Simulation summary

Q: What does DFT-r2SCAN give for Ga9Ir2Ca [P6/mmm]?
A: The ΔHf is -0.39 eV/atom.

Task: estimate the DFT-HSE06 result for ReCdO4Br [C2/m].
Answer: computed bandgap energy 3.65 eV

Q: What does DFT-r2SCAN give for Cu2RhO6Se [C2/c]?
A: The volume per atom is 11.1 Å^3/atom.

Task: estimate the r2SCAN+U result for Rh2CoTeO8 [Cmmm].
Answer: 5p orbital population per Te atom (occupied states) 1.3, barycentre of the filled part of the Te 5p band referenced to the Fermi energy -7.07 eV, 2p orbital population per O atom (occupied states) 4.9 and barycentre of the filled part of the O 2p band referenced to the Fermi energy -4.35 eV

Task: estimate the DFT-r2SCAN result for Sn3CuRu2Mg3 [P-62m].
Answer: electric field gradient Vzz at Sn 8.87 ×10²¹ V/m² and asymmetry parameter of the electric field gradient at Sn 0.50

Task: estimate the DFT-r2SCAN result for In3Au2AgYCa2 [Amm2].
Answer: electric field gradient Vzz at Ag 4.01 ×10²¹ V/m² and asymmetry parameter of the electric field gradient at Ag 0.55

Task: estimate the DFT-r2SCAN result for Rh14IrZn [Amm2].
Answer: mean Bader charge on rhodium atoms -0.02 e, mean Bader charge on iridium atoms -0.27 e and mean Bader charge on zinc atoms 0.59 e

Task: estimate the DFT-r2SCAN result for Ti5Bi [Cmmm].
Answer: 11 component of the elastic stiffness tensor in Voigt notation 128 GPa, 12 component of the elastic stiffness tensor in Voigt notation 76.3 GPa, 13 component of the elastic stiffness tensor in Voigt notation 100 GPa, 22 component of the elastic stiffness tensor in Voigt notation 164 GPa, 23 component of the elastic stiffness tensor in Voigt notation 72.7 GPa and 33 component of the elastic stiffness tensor in Voigt notation 121 GPa